Computed values

* monoclinic Pd<sub>2</sub>Cl<sub>5</sub>F<sub>3</sub> [No. 8], -1.2% biaxial strain in the (001) plane: WC volume 18 Å3/atom
* Pb3Sn3S2Se4 [P-3m1]: rev-vdW-DF2 C<sub>44</sub> 43.62 GPa, isotropic Poisson ratio (VRH) 0.254, longitudinal sound speed in the polycrystalline material 3.639 km s⁻¹, polycrystalline shear wave velocity 2.090 km s⁻¹, θ<sub>D</sub>^el 226.8 K